Computed values

We ran r2SCAN on the In interstitial (In_i) in Ni5B2 (C2/c, #15) (remark: with the framework broken) and found that its binding energy E_b of one inserted In atom is -3.85 eV.